Calculated properties

thermal ALD of NiSi2 from cyclopentadienyl nickel nitrosyl with subsequent Si3H8 doses, on the (111) face of NiSi2 terminated by Si, doses: 10 Pa for 2 s then 100 Pa for 10 s, with 5 s purges by a mean-field microkinetic model on r²SCAN+rVV10//rev-vdW-DF2 (worse than guessing on published processes) (remark: this model missed its lab check; growth from the precursor alone may be false; the model has no sink for the precursor's carbon, so any that stays limits growth; saturation is unsure, as dense layers rebuild the surface; no growth of NiSi2, with solid SiO2 favoured; that may be false, as this functional puts deposition too far uphill; not yet steady) → net Ni growth per cycle (300 °C) 0.00 atoms/nm², net Si growth per cycle (300 °C) 0.0073 atoms/nm²